DFT results

compound & space group & case & theory & result \\
\hline
(010) LiB$_{2}$C$_{4}$ surface & Amm2 & 7.9 Å thick film & RPBE & density of states within about 0.2 eV of the Fermi energy 0.450 states/eV per atom \\
(11$\bar{2}$0) Ga$_{2}$SbBi surface & R3m & 8.9 Å thick film & GGA-PBE & calculated band-gap energy 0.28 eV \\
(100) LaAuSb$_{2}$ surface & P4/nmm & 8.8 Å thick film & LDA & surface formation energy 0.95 J m-2 \\
(11$\bar{2}$0) In$_{2}$AsSb surface & P3m1 & 6.8 Å thick film & MACE-MPA-0 (machine-learned potential) & surface formation energy 0.37 J m-2 \\